DFT results

ωB97M-V//r²SCAN+rVV10 run on a-Si3N4 with 4.3 NH2/nm² and 4.3 NH/nm², SiCl4 adsorbed, 1.16 nm² cell (remark: not checked against measurements; includes a surface proton's move; one patch of a glass that a learned potential made; the slab has a lower form) finished: ΔE_ads for the molecularly adsorbed state (negative = stable) = -1.14 eV
ωB97M-V//r²SCAN+rVV10 run on amorphous Al2O3 with 7.2 OH per nm², Mo(CO)6 adsorbed on a full inhibitor layer of pivalic acid (bound by tBuCOOH + OH* → C5H9O2* + H2O; 3.6 per nm²), 1.11 nm² cell (remark: not checked against measurements; one patch of a glass that a learned potential made; the slab has a lower form) finished: ΔE_ads for the molecularly adsorbed state (negative = stable) = -0.41 eV
rev-vdW-DF2//r²SCAN+rVV10 run on clean TiN(100), MoCl5 adsorbed on a full inhibitor layer of trimethoxy(phenyl)silane (bound by SiPh(OMe)3 → SiC8H11O2* + CH3O*; 1.1 per nm²), 1.78 nm² cell (remark: not checked against measurements; its electronic state is in doubt) finished: ΔE_ads for the molecularly adsorbed state (negative = stable) = -6.14 eV
optB88-vdW//r²SCAN+rVV10 run on amorphous SiO2 with 4.1 OH per nm², MoCl5 adsorbed on a full inhibitor layer of butyltrihydroxysilane (bound by Si(nBu)(OH)3 + H* → SiC4H11O2* + H2O; 2.8 per nm²), less one molecule per cell,, 1.45 nm² cell (remark: not checked against measurements; one patch of a glass that a learned potential made; the slab has a lower form) finished: ΔE_ads for the molecularly adsorbed state (negative = stable) = -1.54 eV
r²SCAN+rVV10 run on clean (111) facet of Cu, bis(cyclopentadienyl)cobalt adsorbed on a full inhibitor layer of acetylacetone (enol) (bound by Hacac → C5H7O2* + ½ H2; 2.7 per nm²), less one molecule per cell,, 1.48 nm² cell (remark: not checked against measurements) finished: ΔE_ads for the molecularly adsorbed state (negative = stable) = -1.06 eV
r²SCAN+rVV10 run on HfO2 (amorphous, 6.7 surface F per nm²), (dimethylamino)trimethylsilane adsorbed, 1.19 nm² cell (remark: not checked against measurements; one patch of a glass that a learned potential made; the slab has a lower form) finished: ΔE_ads for the molecularly adsorbed state (negative = stable) = -1.56 eV
r²SCAN+rVV10 run on clean (0001) facet of Ru, tricarbonyl(1,3-cyclohexadiene)ruthenium adsorbed on a full inhibitor layer of butylphosphonic acid (bound by BuPO3H2 → PC4H10O3* + ½ H2; 5.7 per nm²), less one molecule per cell,, 1.57 nm² cell (remark: not checked against measurements; the reference layer relaxed to a lower form) finished: ΔE_ads for the molecularly adsorbed state (negative = stable) = -0.57 eV
rev-vdW-DF2//r²SCAN+rVV10 run on clean (110) facet of W, MoCl5 adsorbed on a full inhibitor layer of pyridine (bound by pyridine → C5H4N* + ½ H2; 4.7 per nm²), less one molecule per cell,, 1.48 nm² cell (remark: not checked against measurements; the inhibitors move aside, over an unknown barrier) finished: ΔE_ads for the molecularly adsorbed state (negative = stable) = -4.18 eV
r²SCAN+rVV10 run on clean (110) facet of Mo, MoO2Cl2 adsorbed on a full inhibitor layer of isopropanol (bound by iPrOH → C3H7O* + ½ H2; 3.9 per nm²), 1.54 nm² cell (remark: not checked against measurements) finished: ΔE_ads for the molecularly adsorbed state (negative = stable) = -1.15 eV
HSE06-D3(BJ)//r²SCAN+rVV10 run on amorphous Si2N2O with 1.7 NH2, 3.4 OH and 3.4 NH per nm², GeCl4 adsorbed, 1.18 nm² cell (remark: not checked against measurements; includes a surface proton's move; one patch of a glass that a learned potential made; the slab has a lower form) finished: ΔE_ads for the molecularly adsorbed state (negative = stable) = -0.83 eV
optB88-vdW//r²SCAN+rVV10 run on hydroxylated monoclinic ZrO2(-111), with 4.5 bridging OH per nm², dimethylbis(methylcyclopentadienyl)hafnium adsorbed, 1.33 nm² cell (remark: not checked against measurements) finished: ΔE_ads for the molecularly adsorbed state (negative = stable) = -1.20 eV
r²SCAN+rVV10 run on Cu native-oxide surrogate, Cu2O(100) with 5.6 bridging OH per square nanometer, bis(ethylcyclopentadienyl)ruthenium adsorbed on a full inhibitor layer of aniline (bound by aniline + OH* → C6H6N* + H2O; 4.2 per nm²), 1.43 nm² cell (remark: not checked against measurements) finished: ΔE_ads for the molecularly adsorbed state (negative = stable) = -0.70 eV
r²SCAN+rVV10 run on clean (111) facet of Pt, tricarbonyl(trimethylenemethane)ruthenium adsorbed on a full inhibitor layer of acetylacetone (enol) (bound by Hacac → C5H7O2* + ½ H2; 2.4 per nm²), 1.67 nm² cell (remark: not checked against measurements) finished: ΔE_ads for the molecularly adsorbed state (negative = stable) = -0.68 eV